Crystal, Space group, System, Theory, Remark, Result
perovskite CaHfO3, -, -, PBEsol, -, low-frequency dielectric constant (at 0 K) 31
fluorosilicate glass (SiOF) with 7 atomic percent fluorine (model composition Si36F8O68), -, "reaction Si-O + HCl → Si-Cl + H-O of one molecule with one Si-O bond, in the product structure for one 1.62 Å bond of the attacked SiO4 unit, selected for low transition-state energy, the leaving O bridging 2 Si at an angle of 131°", r2SCAN+rVV10, the glass is a bond-switching model, net charge on the attacked Si by Bader partitioning 3.20 e; net Bader charge on the departing O -1.49 e; partial charge (Bader) on the molecule's Cl -0.75 e; Bader charge on the transferred H atom 0.68 e
diffusion of the Cu vacancy along the coincidence interface of Al-terminated θ-CuAl2(001) with TiN(001), -, "coincidence-site match of 1:4 surface cells, θ = 0°, TiN strain 0.3%, 0.3%", PBEsol, the same calculation in r2SCAN missed its lab check; an idealized interface, "Em along [010] 1.27 eV; Em along [-100] 1.27 eV; lowest-direction migration energy relative to bulk 0.49 eV; migration barrier in the easiest direction minus the bulk's, plus the segregation energy 0.56 eV"
pristine surface of amorphous InGaZnO4, -, "surface In atom (bonded to 4 O, and to C of the adsorbate; 1.1 Å below the adsorbate-free surface's top heavy atom) beside intact adsorbed AlMe3, coverage = 0.86/nm2", r2SCAN ΔSCF on r2SCAN+rVV10 geometries, "its lab check passed, but had no case like this; one small patch, and a learned potential made the glass; at best metastable, as a reacted form is lower", XPS chemical shift of In 3d5/2 from the substrate component -0.01 eV; initial-state In 3d5/2 chemical shift referenced to the substrate signal -0.07 eV; In 3d5/2 core-level shift from the substrate line (final-state part only) 0.06 eV
gaseous SiCl3CH3, -, 10 Pa mixed with 100 Pa of N2, unimolecular rate theory on ωB97M-V//PBE0-D3(BJ), this method missed its lab check on main-group rates, log₁₀ of the overall single-step unimolecular decomposition rate (s⁻¹) at 100 °C -34.6; log₁₀ of the overall single-step unimolecular decomposition rate (s⁻¹) at 200 °C -24.4; log₁₀ of the overall single-step unimolecular decomposition rate (s⁻¹) at 300 °C -17.5; log₁₀ of the overall single-step unimolecular decomposition rate (s⁻¹) at 400 °C -12.4; temperature at which the total single-step unimolecular decomposition rate constant reaches 0.01 s⁻¹ 780 °C
gas-phase reaction Ta(NtBu)(NEt2)3 + SiH4 → Ta(NtBu)H(NEt2)2 + SiH3(NEt2), -, -, PBE0-D3(BJ)//ωB97M-V, not checked against measurements; the saddle lies below the separated products, "ΔH^‡ at 298 K for one step, referenced to isolated reactants 47.8 kJ mol⁻¹"
TaP, I41md, "free-standing 0.43 nm thick (112) film, [1-10] transport at 300 K, 4 atomic planes, top and bottom surfaces differ, upper one terminated by Ta", RPBE on rescaled r2SCAN geometries, not checked against measurements; very sensitive to the Fermi level, "ballistic Landauer conductance per width 0.286 G₀/nm; ballistic Landauer conductance per cross-sectional area G/A 0.0505 ×10¹⁵ S/m²; ratio of ballistic conductance per cross-sectional area to that of the bulk 0.947; conductivity ratio σ/σ_bulk assuming equal, constant relaxation times 0.414"
pyrite-type PtP2, -, -, rev-vdW-DF2, not checked against measurements, E_form (from solid Pt and black phosphorus) -0.7 eV per atom